orthorhombic PdGe was studied in optB88-vdW, where its density of states within about 0.2 eV of the Fermi level equals 0.256 states/eV per atom.
Within rev-vdW-DF2, Sn2InNi5 (space group R3m) (at 2 GPa) is found to have a density of states within about 0.2 eV of the Fermi level of 0.622 states/eV per atom.
Within TPSS, Ba2Pt2Au2BiAsSn2 (space group Pm) (remark: doubtful) is found to have a density of states within about 0.2 eV of the Fermi level of 0.324 states/eV per atom.
ZrNi4Sb (space group F-43m) (+1.2% biaxial strain in the (001) plane) was studied in SOGGA, where its density of states within about 0.2 eV of the Fermi level equals 0.643 states/eV per atom, its spin polarisation near the Fermi level equals -33.34 % and its largest spin moment on one atom equals 0.247 μB.